Computed values

When Ga0.5In0.5Sb (alloy, F-43m) is measured, the thermal conductivity is 0.053 W/(cm K) (polycrystal, 300 K). With r2SCAN, we obtain for tetragonal Ga1 In1 Sb2 (space group P-4m2) (2 + 2 superlattice) an orientation-averaged phonon thermal conductivity at 300 K of 11.95 W m⁻¹ K⁻¹, a lattice contribution to the thermal conductivity normal to the c axis at 300 K of 13.10 W m⁻¹ K⁻¹, a lattice thermal conductivity parallel to c (300 K) of 9.645 W m⁻¹ K⁻¹ and a lattice thermal conductivity (κ_xx + κ_yy + κ_zz)/3 at 300 K with one isotope per element of 12.06 W m⁻¹ K⁻¹.
Measurements on ZnO (P63mc) find a thermal conductivity of 60 W/(m K) (ceramic, 298 K, 0.5% porosity), a thermal conductivity of 60 W/(m K) (wurtzite, in the basal plane) and a thermal conductivity of 54 W/(m K) (single crystal, along c, 300 K). Calculations on wurtzite ZnO (space group P6_3mc) with PBEsol yield an orientation-averaged phonon thermal conductivity at 300 K of 47.97 W m⁻¹ K⁻¹, a lattice contribution to the thermal conductivity normal to the c axis at 300 K of 46.34 W m⁻¹ K⁻¹, a lattice thermal conductivity parallel to c (300 K) of 51.23 W m⁻¹ K⁻¹ and a lattice thermal conductivity (κ_xx + κ_yy + κ_zz)/3 at 300 K with one isotope per element of 53.07 W m⁻¹ K⁻¹.